formula	case	functional	remark	quadrupole coupling C_Q of ²H [MHz]	field-gradient asymmetry η
non-crystalline InGaZnO4	H atom (of a hydroxyl; nearest O at 0.983 and 1.80 Å; its O has Ga at 2.02 Å (which has 5 O), In at 2.28 Å (6 O), In at 2.33 Å (5 O)) at interstitial H (charge +1; as a hydroxyl; nearest metals In at 2.5 Å, In at 2.7 Å, In at 2.7 Å, Ga at 2.7 Å and Ga at 2.8 Å)	HSE06 on r2SCAN geometries	such values missed their lab check, which had only other elements; a learned potential made the glass	0.241	0.07